First-principles data

Ir-site Mo impurity at the 60° dislocation (b = 1/2⟨110⟩) in cubic Ir (iridium) [Fm-3m, cubic] (Burgers vector 1/2⟨110⟩, line along ⟨110⟩, glide plane (111), one defect per 8.1 Å of line) was studied in DFT-PBEsol, where its shortest interatomic distance to Mo at the core equals 2.66 Å, its q_Löwdin(Mo) at the dislocation core equals 0.19 e, its separation between the most favourable binding site and the centre of the dislocation core equals 4.7 Å and its excess Voronoi cell volume at its preferred segregation site in the solute-free core equals 4.3 %.

Cr–F bond scission on electron attachment to gas-phase CrF giving Cr⁻ and neutral F was studied in CCSD(T)//ωB97X-D3(BJ) (remark: not checked against measurements), where its thermochemical reaction threshold ΔE(0 K) equals 4.41 eV.

the reaction COOH* → COH* + O* on Rh(111) was studied in harmonic transition-state theory on rev-vdW-DF2 (remark: this method missed its lab check on barriers), where its log10 of the forward rate coefficient in s⁻¹ at 200 °C equals -2.9, its log10 of the forward rate coefficient in s⁻¹ at 300 °C equals -0.2, its log10 of the forward rate coefficient in s⁻¹ at 400 °C equals 1.8 and its log10 of the reverse rate coefficient in s⁻¹ per surface site at 300 °C, for unit coverages of the reacting species equals -1.7.

Within hybrid DFT (HSE06), Al migration by the vacancy mechanism in wurtzite ZnO [P63mc] (path: the lowest for long-range travel within one plane, on Zn's site, paired with a vacancy of Zn, charge -1) (remark: a rival form or path lies close; not checked against measurements) is found to have a ΔP_min, lowest principal value of the transition-state elastic dipole tensor less the orientational average of the ground-state one (P > 0 for expansion) of -11.0 eV, an intermediate principal value of the saddle-point elastic dipole tensor relative to the orientation-averaged ground state (positive = expansive) of -2.9 eV and a ΔP_max, largest principal elastic dipole of the transition state after subtracting the orientation-averaged ground-state dipole (positive for dilatation of the crystal) of 0.2 eV.

Within r2SCAN on HSE06 geometries, H at an interstitial site (H_i) in theta-alumina [C2/m, monoclinic] (charge 0, spin 1/2, about Cs symmetry, nucleus: Al with 6 O at 1.83 to 2.01 Å, 4.29 Å from the atom with the most spin) (remark: this charge is never the stable one) is found to have a ²⁷Al quadrupolar coupling constant of 4.03 MHz and a spin-up minus spin-down electron count in the atom's Voronoi cell of 0.005 electrons.

the gas-phase ion-pair formation e⁻ + Zn(NEtMe) → Zn⁺ + NEtMe⁻ + e⁻ was studied in B2GP-PLYP-D3(BJ)//ωB97X-D3(BJ) (remark: not checked against measurements), where its thermochemical reaction threshold ΔE(0 K) equals 9.16 eV.

Within rev-vdW-DF2//r2SCAN+rVV10, the reaction Sr* + 2 F* + Si(CH3)3(OCH3)(g) → Sr vacancy + SrF(OCH3)(g) + SiF(CH3)3(g) at a top Sr atom (originally bonded to 7 F) on (111) surface of SrF2 (1.29 nm² cell) (remark: r2SCAN+rVV10 missed its lab check on which materials etch) is found to have a total reaction energy per atom removed of 6.41 eV.

Within CCSD(T)//ωB97X-D3(BJ), ion-pair production in the gas phase (e + MgBr(OH) → Mg(OH)⁺ + Br⁻ + e) (remark: not checked against measurements) is found to have a thermochemical reaction threshold ΔE(0 K) of 8.30 eV.

Within HSE06 on r2SCAN geometries, an O atom (bonded to 1 In and 3 Ga at 1.93 to 2.44 Å) in amorphous InGaZnO4 (cooled at 270 K/ps) (defect-free, quenched sample 4) (remark: such values missed their lab check; a learned potential made the glass) is found to have a nuclear quadrupole coupling constant C_Q of ¹⁷O of -3.56 MHz.

a freestanding (112)-oriented tetragonal HfO2 (P42/nmc) thin film with a thickness of 8 cation layers (indexed on a 3.6 × 3.6 × 5.2 Å cell, 1×2 cell, bare) was studied in one-shot HSE06 on r2SCAN+rVV10 orbitals and geometries (remark: not checked against measurements; it may have no barrier to the lower form; only metastable; the k-mesh can miss a band edge), where its mean ionization potential (IP) of the top and bottom surfaces equals 7.09 eV, its χ (mean of both faces) equals 1.79 eV and its theoretical band gap E_g (counting any surface states) equals 5.30 eV.

an isolated Ar atom on suspended monolayer h-BN with one B monovacancy was studied in RPBE-D3(0) on r2SCAN+rVV10 geometries (remark: r2SCAN+rVV10 missed its lab check on the few such cases measured), where its physisorption binding energy E_b (negative for a bound state) equals -0.101 eV.

Within HSE06 on r2SCAN geometries, rhombohedral LiNbO3 (lithium niobate) [R3c, rhombohedral] (LiNbO3-type structure, in shear on (0001) along [1-100], other stresses relaxed) (remark: the same calculation in r2SCAN missed its lab check) is found to have a theoretical shear strength estimated at the r2SCAN peak-stress strain of 5.09 GPa.

Within DFT (r2SCAN), an In dopant on an Al site (In_Al) in cubic NiAl (nickel monoaluminide) [Pm-3m, cubic] (rich limits set by the pure elements or spontaneous vacancies, ignoring other compounds) (remark: not checked against measurements) is found to have an E_sol(In), Ni-rich, μ_In = E_bulk(In) of 0.26 eV and an E_sol(In), Al-rich, μ_In = E_bulk(In) of 1.32 eV.

Within r2SCAN-D4//PBE0-D3(BJ), the gas-phase reaction MoO → Mo + O (remark: not checked against measurements) is found to have a bond dissociation energy at 298 K (as an enthalpy) of 515.1 kJ/mol.

Within DFT (r2SCAN), a Ga atom (bonded to 4 O at 1.82 to 1.89 Å) in non-crystalline In–Ga–Zn oxide with [In]:[Ga]:[Zn] = 1:2:1 (defect-free, quenched sample 3) (remark: such values missed their lab check; a learned potential made the glass) is found to have a C_Q(⁷¹Ga) of 36.3 MHz and a η (EFG) of 0.26.

an isolated Mg⁰–Fe⁰ atom pair (lowest electronic state found, head-on collision, by centre-of-mass energy) was studied in scalar-relativistic r2SCAN (remark: not checked against measurements), where its apsis of the collision at 1000 eV equals 0.4265 Å and its apsis of the collision at 3000 eV equals 0.2807 Å.

An In atom (neighbours O at 2.04, 2.11, 2.15, 2.17, 2.24 and 2.25 Å; nearest metal Zn at 2.91 Å; 3.69 Å from the defect) at interstitial H (charge 0; as H on metal; nearest metals Zn at 1.7 Å, In at 1.9 Å, In at 3.4 Å, In at 3.5 Å and Zn at 3.6 Å) in non-crystalline In–Ga–Zn oxide with [In]:[Ga]:[Zn] = 3:1:1 was studied in HSE06 on r2SCAN geometries (remark: a learned potential made the glass; the structure isn't a minimum in HSE06; this method's Ga and In couplings were 30 to 70% too small in two measured radicals; the isotropic part lacks core polarization; this form is never the stable one in HSE06), where its isotropic hyperfine parameter a for In-115 equals -61.8 MHz, its A_min(¹¹⁵In) (hyperfine principal value of smallest magnitude) equals -60.9 MHz, its intermediate-magnitude principal value of the ¹¹⁵In hyperfine tensor equals -61.3 MHz and its largest-magnitude principal value of the ¹¹⁵In hyperfine tensor equals -63.0 MHz.

NiI adsorbed on Ni(111) was studied in r2SCAN+rVV10//rev-vdW-DF2 (remark: the same calculation in rev-vdW-DF2 missed its lab check), where its formation energy w.r.t. Ni(s) + HI(g) + H2(g) equals -1.07 eV.

Within r2SCAN+rVV10//rev-vdW-DF2, an adlayer of acac on Cu(111) (1.41 nm² cell, acac: acetylacetonate) (remark: not checked against measurements) is found to have an average formation energy per adsorbate at a coverage of 0.7 nm⁻², relative to gas-phase CH4, H2O and H2 of 5.19 eV, an average formation energy per adsorbate at a coverage of 1.4 nm⁻², relative to gas-phase CH4, H2O and H2 of 5.17 eV, an average formation energy per adsorbate at a coverage of 2.1 nm⁻², relative to gas-phase CH4, H2O and H2 of 5.23 eV, an average formation energy per adsorbate at a coverage of 2.8 nm⁻², relative to gas-phase CH4, H2O and H2 of 5.26 eV, an average formation energy per adsorbate at a coverage of 3.5 nm⁻², relative to gas-phase CH4, H2O and H2 of 5.36 eV and an average formation energy per adsorbate at a coverage of 4.3 nm⁻², relative to gas-phase CH4, H2O and H2 of 5.57 eV.

C2H6 on the Si-terminated IrSi(011) surface (axes b < a < c) was studied in optB88-vdW//rev-vdW-DF2 (remark: the same calculation in rev-vdW-DF2 missed its lab check on binding energies), where its ΔG of adsorption at 200 °C and a pressure of 10 Pa, harmonic adsorbate model equals 0.64 eV, its ΔG of adsorption at 300 °C and a pressure of 10 Pa, harmonic adsorbate model equals 0.82 eV and its ΔG of adsorption at 400 °C and a pressure of 10 Pa, harmonic adsorbate model equals 1.01 eV.

gaseous LaH3 (name: lanthanum trihydride) was studied in ωB97X-D3(BJ), where its La Hirshfeld charge equals 0.85 e and its Hirshfeld charge on each H atom equals -0.28 e.

the reaction Me-amd* + HCOOH* → HMe-amd* + HCOO* on Ru(0001) (HMe-amd: N,N'-dimethylacetamidine, Me-amd: N,N'-dimethylacetamidinate) was studied in rev-vdW-DF2 (remark: not checked against measurements), where its reaction energy E_rxn, non-interacting separate adsorbates equals -0.72 eV.

Within harmonic transition-state theory on optB88-vdW//rev-vdW-DF2, Ti(CH3)Cl* dissociation to Ti(CH3)* + Cl* on the (110) face of the γ phase of TiAl, Al-terminated (remark: the same calculation in rev-vdW-DF2 missed its lab check on barriers) is found to have a log10 of the forward rate coefficient in s⁻¹ at 200 °C of 2.6, a log10 of the forward rate coefficient in s⁻¹ at 300 °C of 4.4, a log10 of the forward rate coefficient in s⁻¹ at 400 °C of 5.6 and a log10 of the reverse rate coefficient in s⁻¹ per surface site at 300 °C, for unit coverages of the reacting species of 12.3.

A Mn dopant on a Si site (Mn_Si) in 4H-silicon carbide (in its lowest form at each charge) was studied in DFT (r2SCAN) (remark: not checked against measurements), where its relaxation volume in charge state 0 equals 2.7 Å^3, its strain derivative of the formation energy in charge state 0 under tensile biaxial strain in the (001) plane equals -9 meV/% and its strain derivative of the defect formation energy under uniaxial tension along [100], charge state 0 equals -4 meV/%.

Within r2SCAN+rVV10, the reaction Si-C + CH3OH → Si-OCH3 + H-C of one molecule with one Si-C bond in non-crystalline SiCN hydrogenated to 39 at.% H (cell formula Si36N22C28H54) (at one 1.87 Å bond picked as typical, with the attacked Si bonded to 1 N and 3 C, and the leaving C to 2 H and 2 Si at angles of 105°, 113° and 117° to the bond, in the product) (remark: the glass is a bond-switching model) is found to have a Bader atomic charge Q of the attacked silicon centre of 2.96 e, a Bader charge on the leaving C atom of -0.71 e, an atoms-in-molecules (AIM) net charge of the molecule's oxygen of -1.40 e and a net Bader charge on the transferring H of 0.08 e.

an O vacancy occupied by two H in amorphous In-Ga-Zn oxide with In:Ga:Zn = 2:1:2 (mean over sites) was studied in HISS + transition-state theory with r2SCAN prefactors (remark: a learned potential made the glass; not checked against measurements), where its log10 k_hop(100 °C) in s⁻¹, minimum-E_a H migration between metal cations, defect charge 0 equals 4.5, its log10 k_hop(250 °C) in s⁻¹, minimum-E_a H migration between metal cations, defect charge 0 equals 7.0 and its log10 k_hop(400 °C) in s⁻¹, minimum-E_a H migration between metal cations, defect charge 0 equals 8.3.

Within r2SCAN+rVV10, one Al atom on suspended single-layer 1H-MoTe2 with one O substituting for Te on the upper side (remark: this method missed its lab check) is found to have a −ΔE_ads at the most stable site, relative to the free atom of 2.71 eV, a relative energy of the permeation transition state (reference: isolated atom) of -0.31 eV, an adsorption energy at the most stable site relative to bulk Al, negative if more stable than the bulk of 1.02 eV, an E_f of the penetration transition state (μ_Al = bulk Al) of 3.42 eV, an energy of the most strongly bound site measured from the adatom state on the pristine sheet of -1.25 eV and a transition-state energy for passing through the sheet, relative to an adatom on the pristine sheet of 1.15 eV.

TiN [Fm-3m] (in tension along [111], other stresses relaxed) was studied in RPBE (remark: not checked against measurements; in r2SCAN an instability sets in before the peak), where its engineering tensile strain at peak stress equals 42.5 %.

Within r2SCAN+rVV10, one N2 molecule in amorphous SiC:H with a hydrogen content of 42 at.% (simulation cell Si40C44H60) (at one cell's bottleneck, centred 1.39 Å from the nearest atom of the undisturbed glass, closest contact N to H 2.11 Å) (remark: not checked against measurements; the glass is a bond-switching model) is found to have a gas permeation barrier, taken as the maximum insertion energy along the easiest path through the glass with respect to the free gas of 1.08 eV, an activation energy for diffusion, from the most stable site to the top of the easiest path through the glass of 1.26 eV and a zero-point vibrational energy correction to the permeation barrier height of 0.05 eV.

Within ωB97X-D3(BJ), gaseous TiCl3(O2CH)⁺ (doublet, rearranged, cation of: trichloro(formato)titanium) is found to have a Ti Hirshfeld charge of 0.61 e, a minimum Hirshfeld atomic charge q(Cl) of 0.02 e, a most positive Hirshfeld charge on a single Cl atom of 0.07 e, a Hirshfeld spin population on the Ti atom of 0.03, a lowest integrated spin density on a single Cl atom (Hirshfeld partitioning) of 0.00 and a highest Cl Hirshfeld spin population of 0.25.

Within r2SCAN ΔSCF on r2SCAN+rVV10 geometries, a C atom (in C6H20N4Ta; bonded to 3 H and N; one of 6 alike) of the adsorbed product of the step N-Ta(NMe2)4* + NH3 → N-Ta(NH2)(NMe2)3* + HNMe2 (earlier: Ta(NMe2)5 binds at N-H and loses NMe2 as HNMe2) on β-Si3N4(0001) surface with 6.0 NH2 and 6.0 NH groups per nm² (coverage 0.67 per nm²) (remark: not checked against measurements; the product may have lower forms) is found to have a core-level C 1s binding-energy shift (relative to C bonded to 3 H and N in gaseous Ta(NMe2)5) of -0.85 eV, an initial-state part of the C 1s shift (relative to C bonded to 3 H and N in gaseous Ta(NMe2)5) of -0.14 eV and a final-state (screening) part of the C 1s shift (relative to C bonded to 3 H and N in gaseous Ta(NMe2)5) of -0.71 eV.

Within r2SCAN+rVV10, a Na dopant on a Mo site (Na_Mo) in 2H-molybdenum disulfide [P6_3/mmc, hexagonal] (remark: the spin is unsure; a lower state may be missing) is found to have a no. of unpaired electrons for defect charge -3 of 0.0.